Mg3Cd2BeSe6 in P3m1 / PBEsol / K0: 52 GPa
Zr8OsRu in P-1, #2, +0.8% uniaxial strain along [001] / HSE06 / average DOS within approximately ±0.2 eV of the Fermi level: 0.882 states/eV per atom / energy difference ΔE with respect to the unstrained lattice: 0.962 meV/atom / uniaxial tensile stress (negative in compression): 1.590 GPa
InGa3BAs5 in R3m, #160 / mBEEF / computed band gap Eg: 0.00 eV
Sr4Ti3O10 in I4/mmm, #139, at 12 GPa / r²SCAN / (V − V0)/V0: -6.171 %
BaSrGe4O6 in Amm2, #38 / r²SCAN / E_f: -2.02 eV atom⁻¹
Hf6CO2 in P-31m, #162 / r2SCAN+rVV10 / average DOS within approximately ±0.2 eV of the Fermi level: 0.670 states/eV per atom
TiWPt2Al4 in Pmm2, #25, -3% biaxial strain in the (001) plane, other dimensions held / optB88-vdW / average DOS within approximately ±0.2 eV of the Fermi level: 0.489 states/eV per atom
Sr4MgZnSb4 in Cm, #8, +0.75% biaxial strain in the (001) plane / r²SCAN / lattice constant a: 17.87 angstrom / unit-cell edge length b: 4.755 angstrom / c-axis lattice parameter: 7.908 angstrom / mass per unit volume: 4.585 g/cm3 / average nearest-neighbor distance ⟨dNN⟩: 3.031 angstrom / shortest center-to-vertex distance in the Sb coordination polyhedron: 2.799 angstrom
FeRh3Ni3 in I4mm, #107 / LDA / magnetic moment per atom: 0.47 μB/atom
CdZn5STe3Se2 in Pm, #6, on the lattice of MgZn5STe3Se2 / HSE06 / average nearest-neighbor distance ⟨dNN⟩: 2.502 angstrom / average of the 4 shortest interatomic distances from the Cd site: 2.686 angstrom
Y5C in R-3m, #166, +2.4% uniaxial strain along [1-100], other dimensions held / r²SCAN / average DOS within approximately ±0.2 eV of the Fermi level: 1.195 states/eV per atom / energy difference ΔE with respect to the unstrained lattice: 4.993 meV/atom / uniaxial tensile stress (negative in compression): 2.268 GPa
MgY2Zn2Cd2 in P1, #1 / PET-OMat-S (machine-learned potential) / volume: 22.6 Å^3/atom
NbCrB2 in Amm2 / OFR2 / computed band gap Eg: 0.00 eV
InGa2Al2P5 in I-4m2 / r2SCAN+rVV10 (remark: doubtful: it includes the strain energy of another functional's geometry) / E_f: -0.55 eV atom⁻¹
TiIrO4 in Cmmm / PBEsol / computed band gap Eg: 0.00 eV
theta-Al2Cu in I4/mcm, #140, -0.75% uniaxial strain along [100] / HSE06 (remark: doubtful: the k-mesh, or the interpolation on it, may be too coarse) / average DOS within approximately ±0.2 eV of the Fermi level: 0.282 states/eV per atom
In4NP2As in I-42m, #121 / r²SCAN / E_f: -0.21 eV atom⁻¹
RhCo5 in P-62m, #189 / PBEsol / Voigt–Reuss–Hill shear modulus: 113.3 GPa / VRH-averaged elastic modulus E: 293.9 GPa / stiffness matrix element C11: 396.4 GPa / stiffness matrix element C12: 190.3 GPa / stiffness matrix element C13: 136.9 GPa / stiffness matrix element C33: 445.3 GPa
NdSF in P4/nmm, #129 / HSE06 / magnetic moment per atom: 1.00 μB/atom
YCoGe2 in Cmcm, #63 / HSE06 / average DOS within approximately ±0.2 eV of the Fermi level: 0.330 states/eV per atom / Voigt–Reuss–Hill shear modulus: 50.63 GPa / VRH-averaged elastic modulus E: 132.8 GPa / Poisson's ratio (Hill): 0.311 / vL (polycrystal): 5.132 km s⁻¹ / transverse wave speed cT in a polycrystalline solid: 2.687 km s⁻¹
MgCdSi2As4 in I-4, #82 / PBEsol (remark: without LO-TO splitting) / highest phonon wavenumber at q = 0 (without LO–TO splitting): 386 1/cm
TaPt2S3Se3 in Cm, #8, +2.4% biaxial strain in the (100) plane / HSE06+D3(BJ) / computed band gap Eg: 0.00 eV
MgPb2ZnTe4 in Pmm2 / PBEsol / lowest ω_opt(Γ) (< 0 if imaginary): 17.13 1/cm
NiCo5Ge3 in P6_3/mcm, #193, at 2 GPa / r²SCAN / computed band gap Eg: 0.00 eV
InGaBi2 in P-4m2, #115 / LDA / stiffness matrix element C33: 60.64 GPa / stiffness matrix element C44: 24.61 GPa / Poisson's ratio (Hill): 0.306 / vL (polycrystal): 3.020 km s⁻¹ / transverse wave speed cT in a polycrystalline solid: 1.597 km s⁻¹ / ΘD (elastic): 164.8 K
Ag2TaPO6 in C2/m, #12 / r²SCAN / E_f: -2.03 eV atom⁻¹
Al2BN2As in P3m1, on the lattice of Al2BN2P / LDA / average DOS within approximately ±0.4 eV of the Fermi level: 0.152 states/eV per atom
Sr2CaTl2As4 in C2/m, #12 / PBEsol / volume: 26.7 Å^3/atom
Sn5SSe3Te in R3m, #160, at 3 GPa / PBEsol / volume: 25.4 Å^3/atom
Hf3Rh2AuAl3 in P-62m / r²SCAN / mass per unit volume: 10.94 g/cm3 / average nearest-neighbor distance ⟨dNN⟩: 2.679 angstrom / lattice constant a: 7.249 angstrom / c-axis lattice parameter: 3.400 angstrom / average of the 6 shortest interatomic distances from the Au site: 2.603 angstrom
TaFe3 in Fm-3m, #225 / LDA / magnetic moment per atom: 1.23 μB/atom
Rb2HgF6 in Fm-3m, #225, +1.6% uniaxial strain along [001] / PET-OMat-S (machine-learned potential) / energy difference ΔE with respect to the unstrained lattice: 0.232 meV/atom / uniaxial tensile stress (negative in compression): 0.236 GPa